Simulation summary

DFT-r2SCAN predicts that Ti$_{Si}$–N$_{i}$ in 4H-SiC (P6$_3$mc, #186) (4H structure, charge state -1, at the silicon site coordinated by 4 C at 1.88 to 1.89 Å and the carbon site coordinated by 4 Si at 1.88 to 1.90 Å) (remark: such values missed their lab check) has a Si 2p binding-energy shift from the defect-free crystal in the initial-state approximation (average of 2 atoms 2.9 Å from the defect center) of -0.41 eV, a C 1s binding-energy shift from the defect-free crystal in the initial-state approximation (average of 2 atoms 3.6 Å from the defect center) of -0.36 eV and a Si 2p binding-energy shift from the defect-free crystal in the initial-state approximation (average of 2 atoms 3.7 Å from the defect center) of -0.44 eV.